Computed values

dehydrated natrolite (Na$_2$Al$_2$Si$_3$O$_{10}$) (C2, no. 5) / r2SCAN / shear modulus 32 GPa / Young's modulus 78 GPa
GdNi$_2$Ga (Pna2$_1$, no. 33) / r2SCAN (remark: the magnetic order is undecided) / net magnetic moment 1.80 μB/atom
GdGa$_3$ (10$\bar{1}$0) (P6$_3$/mmc, no. 194) / r2SCAN / work function 3.20 eV
SmVO$_4$ (samarium vanadate) (I4$_1$/amd, no. 141) / HSE06 (remark: 4f moments left out) / net magnetic moment 0.00 μB/atom
Ho$_6$OsO$_{12}$ (0001) (R$\bar{3}$, no. 148) / r²SCAN+rVV10 (remark: 4f levels left out) / semilocal electron affinity 4.80 eV / semilocal ionisation energy 4.99 eV
Hf3Au4 (I4/mmm) / r2SCAN / elongation of the equilibrium shape 1.04 / flatness of the equilibrium shape 1 / share of the equilibrium shape on its main form of face 39 % / mean surface energy of the equilibrium shape 1.688 J/m² / formation energy of a 5 nm particle -0.347 eV per atom / sphericity of the equilibrium shape 0.93
ZrTiAs (210) (Pnma, no. 62) / r²SCAN+rVV10 / work function 3.72 eV
Li$_2$SnTeO$_6$ (100) (Pnn2, no. 34) / r²SCAN+rVV10 / semilocal electron affinity 4.91 eV / semilocal ionisation energy 8.30 eV